Simulation summary

Q: What does HSE06 give for Ti3O5F2 [I-4m2]?
A: The calculated E_gap is 3.30 eV.

Task: estimate the r²SCAN+D4 result for alpha-BiBr.
Answer: effective mass of electrons 0.27 m0

Task: estimate the HSE06 result for Mg4H7F [Cm, #8].
Answer: volume per atom 15.8 Å³ per atom

Q: What does Boltzmann equation in r²SCAN give for KAg3O2 [Ima2, #46] (temperature: 300)?
A: The average κL at 300 K (BTE, r2SCAN) is 1.53 W/mK.